Calculated properties

rutile titanium(IV) oxide (P42/mnm), Zr_Ti defect / r2SCAN with HSE06 band edges / only stable charge: 0.00 e
cubic InAs (F-43m), Er on In's site / r2SCAN+rVV10 with HSE06 band edges (remark: this method missed its lab check) / only stable charge: 0.00 e
hafnium(IV) silicate (HfSiO4) (I41/amd), Na_i defect / DD-RSH-CAM (remark: a lower state may be missing; the carriers may be the host's own; a further charge may be stable; this method missed its lab check) / only stable charge: 1 e
rhombohedral germanium(II) telluride, Cd_Ge defect / r2SCAN+rVV10 with HSE06 band edges (remark: this method missed its lab check) / only stable charge: 0.00 e
4H-carborundum, Pb_Si defect, site 2b, first coordination shell 4 × C, average site–C distance 1.89 Å / r2SCAN with HSE06 band edges / only stable charge: 0.00 e
CuAu-ordered Ga0.5Al0.5As (P-4m2), Gd_Ga defect, alloy with an ordered atomic arrangement / HSE06 / only stable charge: 0.00 e
B4C (Cm), interstitial O / r2SCAN with HSE06 band edges (remark: a lower state may be missing; a further charge may be stable) / only stable charge: 0.00 e
zinc-blende BP (F-43m), N on P's site / r2SCAN with HSE06 band edges / only stable charge: 0.00 e
romarchite (tin(II) oxide), vanadium incorporated on the Sn sublattice / DD-RSH-CAM (remark: this method missed its lab check) / only stable charge: 0.00 e
zincblende Ge0.5Si0.5, Zr_Ge defect / DD-RSH-CAM / only stable charge: 0.00 e
tellurantimony (diantimony tritelluride), La_Sb defect / r2SCAN+rVV10 with HSE06 band edges (remark: this method missed its lab check) / only stable charge: 0.00 e
B4 zinc monoxide, Cd_Zn defect / r2SCAN with HSE06 band edges / only stable charge: 0.00 e